Calculated properties

| Formula | Space group | Method | Result |
|---|---|---|---|
| lanthanum actinium vanadium nitride LaAc$_2$V$_2$N$_6$ | I4/mmm | r2SCAN | magnetic moment 0.0 μ_B/atom |
| ReW$_5$MnLa$_3$O$_{24}$ | P1 | HSEsol | atomic volume 14 Å³/atom |